DFT results

Bi7Ga16WS32 (No. 79) / r²SCAN / formation energy from the elements -0.68 eV per atom
Mn7SbO8(AsO4) (No. 74), neutral oxygen monovacancy, in the oxygen-rich limit / r2SCAN+U / E_f 2.88 eV